Simulation summary

Q: What does GGA-PBEsol give for an SnS-type monolayer of GeS (at +4% strain along the zigzag axis with the other axis held, relaxed from a polar start) (remark: not checked against measurements)?
A: The armchair lattice parameter aac is 4.031 Å, the lattice period along the zigzag axis is 3.886 Å, the vertical distance between the topmost and bottommost atoms is 2.40 Å, the in-plane polar displacement of the cations along the armchair (AC) direction is 0.369 Å, the in-plane dipole moment per unit area (2D polarization) is 336 pC/m and the effective charge per metal atom averaged over the polar displacement is 4.4 e.

Q: What does DFT-LDA give for the SnS-type SnTe monolayer (at +1% biaxial strain, relaxed from a polar start) (remark: not checked against measurements)?
A: The armchair lattice parameter aac is 4.480 Å, the lattice period along the zigzag axis is 4.480 Å, the vertical distance between the topmost and bottommost atoms is 3.09 Å, the in-plane polar displacement of the cations along the armchair (AC) direction is 0.065 Å, the in-plane dipole moment per unit area (2D polarization) is 75 pC/m and the effective charge per metal atom averaged over the polar displacement is 7.2 e.